Calculated properties

r2SCAN run on In₂PtBa in Cmcm, (001) face, 12.0 Å thick film finished: specific surface energy = 0.79 J/m²
PBEsol run on TaMo3 in Fm-3m, (110) surface, 13.4 Å film finished: specific surface energy = 3.12 J/m²